Calculations on a Mn₄ScP₂(001) slab (space group P4₂/mnm) (9.1 Å thick) with r²SCAN-L (remark: doubtful) yield a calculated band gap of 0.0 eV.
With DFT-PBEsol, we obtain for an Au₁₂Ge(001) slab (space group Im-3) (7.7 Å thick) a calculated band gap of 0.0 eV.
With r²SCAN+D3(BJ)-ATM, we obtain for a CuMgCa(10-10) slab (space group P-62m) (19.5 Å thick) a calculated band gap of 0.0 eV.
With DFT-PBEsol, we obtain for an InCdSbSe(11-20) slab (space group R3m) (6.7 Å thick) a calculated band gap of 0.9 eV.
With DFT-r2SCAN, we obtain for TaW2Co12 (space group I4/m) a calculated band gap of 0.0 eV.
Calculations on a Co₂Fe₇(10-10) slab (space group P-3m1) (6.9 Å thick) with HSE03 yield a calculated band gap of 0.0 eV.
With DFT-HSE06, we obtain for GaZn₃Pd₂Ir₄Fe₂Ti₄ (space group Fmm2) a calculated band gap of 0.0 eV.
With DFT (LDA), we obtain for an Y₄SiAs₂Se(100) slab (space group I-4m2) (5.7 Å thick) a calculated band gap of 0.0 eV.